{"compound": "cubic Ba3Lu2Mg2Zn3O11", "space_group": "No. 216", "method": "DFT-r2SCAN", "E_f [eV per atom]": -2.74}